DFT results

According to ωB97M-V/C-PCM//B3LYP-D4, the aqueous cleavage of the Si-Si bond of SiHF2-SiH3 (a cluster model of silicon) by NH2O⁻ (3 further explicit waters, etchant at 1 mol/L, associative path) (remark: this method missed its lab check) has a G_rel of the product complex (25 °C, reference: infinitely separated reactants) of -177.0 kJ mol⁻¹.